DFT results

zinc-blende GeSi (F-43m), temperature: 100 by DFT (r2SCAN) → κph ∥ c (100 K, BTE, r2SCAN) 478.79 W/m-K
AlCu2BS4 (I-4, no. 82), temperature: 100 by r2SCAN+rVV10 → κph ∥ c (100 K, BTE, r2SCAN) 39.19 W/m-K
ScInF6 (R-3), temperature: 100 by DFT (r2SCAN) → κph ∥ c (100 K, BTE, r2SCAN) 14.83 W/m-K